Computed values

compound  space group  system  theory  remark  result
C3S  P4/nmm, no. 129  -  r2SCAN  -  bulk modulus B_0 116 GPa
As5Ni6Pb3(0001)  P-3m1, no. 164  -  RPBE  -  H adsorption energy (RPBE) 0.60 eV
PrSbTe  P4/nmm, no. 129  face: (0 0 1)  r2SCAN  -  contribution of {001} to the surface area of the equilibrium crystal shape (ECS) 38 %
MgS2Tl2  C2/c, no. 15  spin-restricted  r2SCAN+rVV10  -  volume per atom 26.4 A^3/atom
Zr4SnB2N2  P63mc  -  r2SCAN  -  formation energy from the elements -1.33 eV per atom
As2FeNi  Pmma, no. 51  -  r2SCAN  -  volume per atom 14.4 A^3/atom
O6Ta2V  P42/mnm, no. 136  -  HSE06  -  calculated band-gap energy 1.62 eV
BaCaTe2  R-3m  -  HSE06  -  calculated smallest direct gap 2.81 eV; calculated fundamental gap including spin–orbit effects 1.83 eV
Ba3GeLa2S4  Cm, no. 8  -  r2SCAN  -  calculated band-gap energy 0.26 eV
Ba5SrFe4O12  Cmmm  -  r2SCAN+U  -  mass per unit volume 5.87 g/cc; energy relative to the most stable decomposition products 6 meV/atom
Li4S2Si2Sr  P-3m1, no. 164  -  r2SCAN  -  formation energy from the elements -1.08 eV per atom
Al2O7Si2  P-1, no. 2  -  r2SCAN  -  modulus of rigidity 89 GPa; elastic modulus (E) 224 GPa
Rb2S8Sn2Zn3  C222, no. 21  -  r2SCAN  -  bulk modulus B_0 42 GPa
AuO28Ta3Y12  P2, no. 3  -  r2SCANh  -  formation energy from the elements -3.47 eV per atom
Fe6HgMn  P4/nmm, no. 129  -  r2SCAN  -  mass per unit volume 9.16 g/cc; energy relative to the most stable decomposition products 50 meV/atom; cohesion energy 3.91 eV per atom; density of states at the Fermi level 0.68 per eV per atom
Sb4SrTi3  Fmmm, no. 69  -  r2SCAN  -  mass per unit volume 6.28 g/cc; energy relative to the most stable decomposition products -23 meV/atom; cohesion energy 3.99 eV per atom; density of states at the Fermi level 0.35 per eV per atom
AlN2Pb2Zr4  R3m, no. 160  -  r2SCAN  -  net magnetic moment μ 0.00 μ_B/atom
CsRh8Sb5  P4/mmm  -  r2SCAN  -  ⟨γ⟩_Wulff 0.61 J/m^2; dominant facet family's share of the equilibrium crystal shape (ECS) area 64 %; degree of flatness of the equilibrium particle shape 3.59; elongation of the equilibrium crystal habit 1; sphericity of the equilibrium crystal shape 0.71; ΔE_f (5 nm particle) -0.284 eV per atom
Al5N12Zr16  Pmma, no. 51  -  r2SCAN  -  energy relative to the most stable decomposition products 36 meV/atom; density of states at the Fermi level 0.34 per eV per atom
HfLu2O5  Pnma, no. 62  -  r2SCAN  -  bulk modulus B_0 161 GPa
Bi4KPtRh3Sr  Pm, no. 6  -  r2SCAN+rVV10  -  formation energy from the elements -0.36 eV per atom
IrNiSb2  Pnnm, no. 58  -  r2SCAN  -  formation energy from the elements -0.29 eV per atom
La4FeIr5  Pbam  -  r2SCAN  -  maximum magnetic moment on an individual atom 2.97 Bohr magnetons; magnetization 0.00 T; magnitude of the spin polarization at the Fermi level 0.00 %; FM stabilisation energy against the most favourable competing order -26 meV per magnetic atom
DyCu31O48  R3  -  HSE06  4f moments left out; the magnetic order is undecided  net magnetic moment μ 0.03 μ_B/atom